Computed values

interstitial O defect in the near-interface region of an amorphous HfO2/monolayer WSe2 stack, z = 6.8 Å into a-HfO2 (z = 0 at interface 2), nearest bonded atoms 3 Hf at q = 0 and 3 Hf at q = -2 by HSE06+D3(BJ) (remark: one site in one model; shallow levels aren't counted; its depth differs with its charge) → q (stable for all EF in the 1L-WSe2 gap) -2 e